r²SCAN run on ZrPdTe4 (space group #7) finished: density = 6.51 g/cm³, energy above competing phases = 77 meV/atom, cohesive energy = 3.77 eV/atom, states at Fermi level = 0.16 per eV per atom